DFT results

[LDA] ordered Ga0.75Al0.25N (P3m1), As_N (site 3 of 4), substituted fraction x = 1/16 (remark: doubtful: it includes the strain energy of another functional's geometry): substitution energy = 3.98 eV
[SevenNet-0+D3(BJ) (machine-learned potential)] Ge3Si3P4As2 (Cm): lowest optical phonon at the zone centre (negative if imaginary) = 54.69 cm⁻¹
[PBEsol] Hg3Te2Br2 (I213), neutral Va_Br, calculated in a cell of 28 atoms: mean outward shift of the defect site's first shell of neighbours = 0.460 Å, largest shift of a host atom = 0.461 Å
[PBE] ordered Ge1.5Si1.5N4 (Cc), neutral Va_N (site 8 of 8), pure-element reservoirs, 28-atom supercell: formation energy = 4.14 eV